Crystal; Symmetry; Case; Theory; Remark; Result
ordered PbSbO₂Br₀.₅Cl₀.₅; Amm2, No. 38; -; LDA; -; "longitudinal acoustic velocity (polycrystalline average) 3.696 km/s; polycrystalline transverse sound velocity 2.015 km/s; elastic Debye temperature θ_D 253.9 K"
W-Ni-Al compound WNi₄Al₃; I4/mmm, No. 139; -; r2SCAN; -; DOS within ~0.2 eV of E_F 0.499 states/eV per atom
L12 CrPd₃; Pm3̄m, No. 221; -; PBEsol+SOC; not the ground state; net magnetic moment μ 0.67 μ_B/atom
Hf-Ir-Al compound HfIrAl; F4̄3m, No. 216; -; LAK; -; computed band gap 0.00 eV
yttrium scandium indium oxide (Y₂ScInO); P4/mmm, No. 123; -; HSE06; -; computed band gap 0.00 eV
In4N2PSb; P3m1; -; PBEsol; -; computed band gap 0.00 eV
CdInPS; R3m, No. 160; -2.4% [0001] uniaxial strain; r2SCAN; -; average Poisson strain 0.650 %
Be₃ZnSeTe₃; R3m, No. 160; -; TM; -; enthalpy of formation -0.38 eV/atom